[HSE] Mg2BN2Cl [Pbca]: calculated band gap = 5.06 eV
[r2SCAN+U] CaLaFeCrO6 [Pc]: electron density of states mass = 12 m_e, effective density of conduction states at 300 K = 1e+21 per cm³, distance to the next conduction band of its spin = 0.00 eV, hole mass = 4.7 m_e, hole density of states mass = 5.7 m_e, effective density of valence states at 300 K = 3.4e+20 per cm³
[r²SCAN] Rb3Ca2PbF9 [P-3m1]: nearest neighbours (Ca–F) = 2.22 Å, nearest neighbours (Pb–F) = 2.40 Å, nearest neighbours (Rb–F) = 3.19 Å
[r2SCAN+rVV10] RbNbS6 [Cc]: electron density of states mass = 6.4 m_e, effective density of conduction states at 300 K = 4.1e+20 per cm³, distance to the next conduction band = 0.05 eV, hole mass = 5.3 m_e, hole density of states mass = 7.0 m_e, effective density of valence states at 300 K = 4.6e+20 per cm³